Simulation summary

Task: estimate the r2SCAN meta-GGA result for Ta6WMo5 [Immm, #71].
Answer: 5d orbital population per Ta atom (occupied states) 3.9, Ta 5d-band center vs. EF (occupied states) -2.06 eV, 5d orbital population per W atom (occupied states) 5.0, W 5d-band center vs. EF (occupied states) -2.02 eV, 4d orbital population per Mo atom (occupied states) 5.3 and Mo 4d-band center vs. EF (occupied states) -1.97 eV

Task: estimate the r2SCAN+rVV10 result for C12H8CoN10 [C2/m, #12].
Answer: 1s orbital population per H atom (occupied states) 0.6 and VBM-referenced center of mass of the occupied H 1s partial DOS -7.34 eV

Q: What does r2SCAN+rVV10 give for C6H14CuN2O6 [P21]?
A: The 2p orbital population per C atom (occupied states) is 2.4, the VBM-referenced center of mass of the occupied C 2p partial DOS is -5.86 eV, the 2p orbital population per O atom (occupied states) is 4.8 and the VBM-referenced center of mass of the occupied O 2p partial DOS is -4.61 eV.

Q: What does r2SCAN+U+rVV10 give for NaPbMnCl6 [C2, #5]?
A: The 6s orbital population per Pb atom (occupied states) is 1.9, the VBM-referenced center of mass of the occupied Pb 6s partial DOS is -6.11 eV, the 6p orbital population per Pb atom (occupied states) is 1.2, the 3d orbital population per Mn atom (occupied states) is 5.0, the VBM-referenced center of mass of the occupied Mn 3d partial DOS is -3.85 eV and the 3p orbital population per Cl atom (occupied states) is 5.5.

Q: What does r2SCAN meta-GGA give for La3AgAu3 [Imm2, #44]?
A: The 5d orbital population per La atom (occupied states) is 2.2, the La 5d-band center vs. EF (occupied states) is -2.29 eV, the 4f orbital population per La atom (occupied states) is 0.2, the La 4f-band center vs. EF (occupied states) is -2.29 eV, the 4d orbital population per Ag atom (occupied states) is 9.7 and the Ag 4d-band center vs. EF (occupied states) is -5.20 eV.

Q: What does r2SCAN+rVV10 give for C13H14N2O [P-1, #2]?
A: The 2p orbital population per N atom (occupied states) is 3.5 and the VBM-referenced center of mass of the occupied N 2p partial DOS is -4.63 eV.

Q: What does r2SCAN meta-GGA give for Ag25Bi3O18 [P-3, #147]?
A: The 2p orbital population per O atom (occupied states) is 5.0 and the VBM-referenced center of mass of the occupied O 2p partial DOS is -3.39 eV.

Task: estimate the r2SCAN+rVV10 result for PbS2 [Pnnm, #58].
Answer: 6s orbital population per Pb atom (occupied states) 1.9, VBM-referenced center of mass of the occupied Pb 6s partial DOS -7.83 eV, 6p orbital population per Pb atom (occupied states) 1.5, 3p orbital population per S atom (occupied states) 4.4 and VBM-referenced center of mass of the occupied S 3p partial DOS -3.83 eV

Task: estimate the r2SCAN meta-GGA result for BaMgPtGa2 [Imm2, #44].
Answer: 5p orbital population per Ba atom (occupied states) 5.9, Ba 5p-band center vs. EF (occupied states) -13.38 eV, 5d orbital population per Pt atom (occupied states) 9.3, Pt 5d-band center vs. EF (occupied states) -3.14 eV, 4s orbital population per Ga atom (occupied states) 1.4 and Ga 4s-band center vs. EF (occupied states) -6.06 eV

Q: What does r2SCAN+rVV10 give for K2CePaSe4 [P2/m]?
A: The 5f orbital population per Pa atom (occupied states) is 1.9, the Pa 5f-band center vs. EF (occupied states) is -0.87 eV, the 4p orbital population per Se atom (occupied states) is 4.7 and the Se 4p-band center vs. EF (occupied states) is -3.80 eV.

Q: What does r2SCAN meta-GGA give for ReGa4 [Im-3m, #229]?
A: The 5d orbital population per Re atom (occupied states) is 6.2, the Re 5d-band center vs. EF (occupied states) is -3.68 eV, the 4s orbital population per Ga atom (occupied states) is 1.1, the Ga 4s-band center vs. EF (occupied states) is -7.27 eV, the 4p orbital population per Ga atom (occupied states) is 1.9 and the Ga 4p-band center vs. EF (occupied states) is -4.40 eV.

Q: What does r2SCAN meta-GGA give for Sr2GeO4 [Fddd, #70]?
A: The 4s orbital population per Ge atom (occupied states) is 0.5, the VBM-referenced center of mass of the occupied Ge 4s partial DOS is -5.80 eV, the 4p orbital population per Ge atom (occupied states) is 1.0, the VBM-referenced center of mass of the occupied Ge 4p partial DOS is -3.02 eV, the 2p orbital population per O atom (occupied states) is 5.2 and the VBM-referenced center of mass of the occupied O 2p partial DOS is -1.39 eV.

Q: What does r2SCAN meta-GGA give for AgSbSO2F6 [P21/c, #14]?
A: The 3p orbital population per S atom (occupied states) is 2.2, the VBM-referenced center of mass of the occupied S 3p partial DOS is -5.57 eV, the 2p orbital population per O atom (occupied states) is 4.7, the VBM-referenced center of mass of the occupied O 2p partial DOS is -3.89 eV, the 2p orbital population per F atom (occupied states) is 5.6 and the VBM-referenced center of mass of the occupied F 2p partial DOS is -4.09 eV.

Q: What does r2SCAN+rVV10 give for Rb2ThUS6 [P21/c]?
A: The 4p orbital population per Rb atom (occupied states) is 6.0, the VBM-referenced center of mass of the occupied Rb 4p partial DOS is -10.00 eV, the 6d orbital population per Th atom (occupied states) is 2.3, the 5f orbital population per Th atom (occupied states) is 0.7, the VBM-referenced center of mass of the occupied Th 5f partial DOS is -1.44 eV and the 6d orbital population per U atom (occupied states) is 2.9.

Task: estimate the r2SCAN+rVV10 result for C16H14Cr2O4Se [C2/c].
Answer: 3d orbital population per Cr atom (occupied states) 5.1, VBM-referenced center of mass of the occupied Cr 3d partial DOS -1.73 eV, 1s orbital population per H atom (occupied states) 0.6, VBM-referenced center of mass of the occupied H 1s partial DOS -6.23 eV, 2p orbital population per C atom (occupied states) 2.7 and VBM-referenced center of mass of the occupied C 2p partial DOS -5.43 eV

Task: estimate the r2SCAN meta-GGA result for Ag6Zn2Ga [C2/c, #15].
Answer: 4p orbital population per Ga atom (occupied states) 2.7 and Ga 4p-band center vs. EF (occupied states) -3.44 eV

Q: What does r2SCAN meta-GGA give for PaPt5 [F-43m, #216]?
A: The 6d orbital population per Pa atom (occupied states) is 3.2, the Pa 6d-band center vs. EF (occupied states) is -3.45 eV, the 5f orbital population per Pa atom (occupied states) is 1.6, the Pa 5f-band center vs. EF (occupied states) is -1.66 eV, the 5d orbital population per Pt atom (occupied states) is 8.8 and the Pt 5d-band center vs. EF (occupied states) is -3.28 eV.

Task: estimate the r2SCAN meta-GGA result for KNaSnF6 [P312, #149].
Answer: 3p orbital population per K atom (occupied states) 6.0, VBM-referenced center of mass of the occupied K 3p partial DOS -8.49 eV, 5s orbital population per Sn atom (occupied states) 0.5, VBM-referenced center of mass of the occupied Sn 5s partial DOS -4.64 eV, 5p orbital population per Sn atom (occupied states) 0.7 and VBM-referenced center of mass of the occupied Sn 5p partial DOS -2.39 eV

Q: What does r2SCAN meta-GGA give for Ni3VTe4 [P-43m, #215]?
A: The 3d orbital population per Ni atom (occupied states) is 8.9, the Ni 3d-band center vs. EF (occupied states) is -1.74 eV, the 3d orbital population per V atom (occupied states) is 4.0, the V 3d-band center vs. EF (occupied states) is -1.71 eV, the 5s orbital population per Te atom (occupied states) is 1.8 and the Te 5s-band center vs. EF (occupied states) is -11.66 eV.

Q: What does r2SCAN meta-GGA give for LaPt2ZnGa [I-4m2, #119]?
A: The 5d orbital population per La atom (occupied states) is 2.0, the La 5d-band center vs. EF (occupied states) is -2.97 eV, the 4f orbital population per La atom (occupied states) is 0.2, the La 4f-band center vs. EF (occupied states) is -2.26 eV, the 5d orbital population per Pt atom (occupied states) is 9.1 and the Pt 5d-band center vs. EF (occupied states) is -3.54 eV.

Q: What does r2SCAN meta-GGA give for Sr2Rh4InBi3 [P-4m2]?
A: The 4d orbital population per Rh atom (occupied states) is 8.6, the Rh 4d-band center vs. EF (occupied states) is -2.21 eV, the 5s orbital population per In atom (occupied states) is 1.3, the In 5s-band center vs. EF (occupied states) is -5.86 eV, the 5p orbital population per In atom (occupied states) is 2.1 and the In 5p-band center vs. EF (occupied states) is -2.80 eV.

Q: What does r2SCAN meta-GGA give for Sc4SbPTe2 [P2/m, #10]?
A: The 3p orbital population per P atom (occupied states) is 4.1, the P 3p-band center vs. EF (occupied states) is -3.53 eV, the 5s orbital population per Te atom (occupied states) is 1.7, the Te 5s-band center vs. EF (occupied states) is -12.31 eV, the 5p orbital population per Te atom (occupied states) is 4.7 and the Te 5p-band center vs. EF (occupied states) is -3.93 eV.

Q: What does r2SCAN+rVV10 give for Rb2NbSe3 [P-1, #2]?
A: The 4p orbital population per Rb atom (occupied states) is 6.0, the VBM-referenced center of mass of the occupied Rb 4p partial DOS is -11.26 eV, the 4d orbital population per Nb atom (occupied states) is 4.0, the 4p orbital population per Se atom (occupied states) is 4.7 and the VBM-referenced center of mass of the occupied Se 4p partial DOS is -2.51 eV.

Q: What does r2SCAN meta-GGA give for La5MgCo2 [Immm, #71]?
A: The 5d orbital population per La atom (occupied states) is 2.4, the La 5d-band center vs. EF (occupied states) is -1.51 eV, the 4f orbital population per La atom (occupied states) is 0.2, the La 4f-band center vs. EF (occupied states) is -1.21 eV, the 3d orbital population per Co atom (occupied states) is 7.9 and the Co 3d-band center vs. EF (occupied states) is -1.60 eV.

Q: What does r2SCAN meta-GGA give for Ti4Zn5 [I4/mmm, #139]?
A: The 3d orbital population per Ti atom (occupied states) is 3.2, the Ti 3d-band center vs. EF (occupied states) is -1.24 eV, the 3d orbital population per Zn atom (occupied states) is 9.9 and the Zn 3d-band center vs. EF (occupied states) is -7.28 eV.

Task: estimate the r2SCAN meta-GGA result for BaNi2Zn [Pmma].
Answer: 5p orbital population per Ba atom (occupied states) 6.0, Ba 5p-band center vs. EF (occupied states) -13.87 eV, 3d orbital population per Ni atom (occupied states) 9.0, Ni 3d-band center vs. EF (occupied states) -1.66 eV, 3d orbital population per Zn atom (occupied states) 10 and Zn 3d-band center vs. EF (occupied states) -7.37 eV

Task: estimate the r2SCAN+rVV10 result for KLa2AgS4 [Cmcm, #63].
Answer: 3p orbital population per K atom (occupied states) 6.0, VBM-referenced center of mass of the occupied K 3p partial DOS -13.02 eV, 4d orbital population per Ag atom (occupied states) 9.8, VBM-referenced center of mass of the occupied Ag 4d partial DOS -3.46 eV, 5d orbital population per La atom (occupied states) 1.8 and 4f orbital population per La atom (occupied states) 0.2

Task: estimate the r2SCAN meta-GGA result for KSnF5 [C2/c, #15].
Answer: 3p orbital population per K atom (occupied states) 6.0, VBM-referenced center of mass of the occupied K 3p partial DOS -8.65 eV, 5s orbital population per Sn atom (occupied states) 0.5, VBM-referenced center of mass of the occupied Sn 5s partial DOS -5.31 eV, 5p orbital population per Sn atom (occupied states) 0.6 and VBM-referenced center of mass of the occupied Sn 5p partial DOS -2.83 eV

Task: estimate the r2SCAN meta-GGA result for Mn3Pd4Pt [Cmmm, #65].
Answer: 3d orbital population per Mn atom (occupied states) 5.4, Mn 3d-band center vs. EF (occupied states) -3.10 eV, 4d orbital population per Pd atom (occupied states) 9.4, Pd 4d-band center vs. EF (occupied states) -2.89 eV, 5d orbital population per Pt atom (occupied states) 9.2 and Pt 5d-band center vs. EF (occupied states) -2.87 eV

Task: estimate the r2SCAN meta-GGA result for MgAu3Zn3 [R-3, #148].
Answer: 5d orbital population per Au atom (occupied states) 9.8, Au 5d-band center vs. EF (occupied states) -5.06 eV, 3d orbital population per Zn atom (occupied states) 10 and Zn 3d-band center vs. EF (occupied states) -7.62 eV

Task: estimate the r2SCAN meta-GGA result for Y4InC2S [P-6m2, #187].
Answer: 4d orbital population per Y atom (occupied states) 1.8, 5s orbital population per In atom (occupied states) 1.3, In 5s-band center vs. EF (occupied states) -4.66 eV, 5p orbital population per In atom (occupied states) 2.1, In 5p-band center vs. EF (occupied states) -1.18 eV and 2p orbital population per C atom (occupied states) 3.4

Q: What does r2SCAN+rVV10 give for C14H9CuNO5 [P21, #4]?
A: The 2p orbital population per N atom (occupied states) is 2.8, the VBM-referenced center of mass of the occupied N 2p partial DOS is -5.87 eV, the 1s orbital population per H atom (occupied states) is 0.7, the VBM-referenced center of mass of the occupied H 1s partial DOS is -6.06 eV, the 3d orbital population per Cu atom (occupied states) is 9.2 and the VBM-referenced center of mass of the occupied Cu 3d partial DOS is -1.86 eV.